Q: What does r²SCAN+rVV10 give for the (011) surface of IrAsSe [Pmn21] (remark: may be polar)?
A: The surface formation energy is 1.75 J/m^2.